Computed values

hexagonal La₂O₃ (space group P-3m1, trigonal), substitutional nitrogen on the oxygen site next to substitutional aluminum on the lanthanum site, charge 0, spin 1/2, on the O site with 6 La at a mean 2.73 Å, about Cs symmetry, nucleus: Al with 4 O at 1.79 to 1.81 Å, part of the defect, 3.57 Å from the atom with the most spin by HSE (remark: this charge is never the stable one; the isotropic part lacks core polarization) -> ²⁷Al principal hyperfine constant Aii (smallest in magnitude) -1.00 MHz, intermediate-magnitude principal value of the ²⁷Al hyperfine tensor -2.14 MHz, principal ²⁷Al hyperfine coupling of largest magnitude -2.24 MHz
α-Al₂O₃ (space group R-3c, rhombohedral), substitutional lanthanum on the aluminum site next to substitutional chlorine on the oxygen site, charge 0, spin 1/2, about C1 symmetry, nucleus: Al with 6 O at 1.85 to 2.11 Å, 2.95 Å from the atom with the most spin by HSE (remark: this charge is never the stable one; the isotropic part lacks core polarization) -> ²⁷Al principal hyperfine constant Aii (smallest in magnitude) 527 MHz, intermediate-magnitude principal value of the ²⁷Al hyperfine tensor 529 MHz, principal ²⁷Al hyperfine coupling of largest magnitude 574 MHz
wurtzite AlN (space group P63mc), Sr on Al's site, charge +2, spin 3/2, about Cs symmetry, nucleus: Al with 4 N at 1.84 to 1.91 Å, 1.91 Å from the atom with the most spin, mean of 4 alike by HSE (remark: the ground state is unsure; the isotropic part lacks core polarization) -> ²⁷Al principal hyperfine constant Aii (smallest in magnitude) -8.51 MHz, intermediate-magnitude principal value of the ²⁷Al hyperfine tensor -9.24 MHz, principal ²⁷Al hyperfine coupling of largest magnitude -9.36 MHz
ordered Hf₀.₅Zr₀.₅O₂ (space group Pc, monoclinic), oxygen vacancy next to substitutional aluminum on the zirconium site, polar orthorhombic phase, Hf and Zr in alternate (001) planes, charge 0, spin 1/2, on the O site with 2 Hf and 2 Zr at a mean 2.19 Å, about C1 symmetry, nucleus: Al with 6 O at 1.90 to 2.14 Å, part of the defect, 3.8 Å from the atom with the most spin by HSE (remark: the isotropic part lacks core polarization) -> ²⁷Al principal hyperfine constant Aii (smallest in magnitude) -0.34 MHz, intermediate-magnitude principal value of the ²⁷Al hyperfine tensor -0.46 MHz, principal ²⁷Al hyperfine coupling of largest magnitude 0.71 MHz